Computed values

With PET-MAD-S 1.6 (machine-learned potential), we obtain for Nb4RuRhAl6 in P-3m1 a G_Hill of 95.47 GPa, an E_VRH of 241.0 GPa, a largest normal-mode wavenumber at the simulation cell's Brillouin-zone center of 526.9 1/cm, an energy relative to the composition-weighted average of Nb2RhAl3 and Nb2RuAl3 in their P63/mmc forms of -0.614 meV atom⁻¹, a Voigt-Reuss-Hill Poisson ratio ν_VRH of 0.262 and a v_L (polycrystal) of 6.674 km/s.
Calculations on TiCuAl in #187 with DFT-r2SCAN yield an average volume per atom of 14.6 Å³/atom.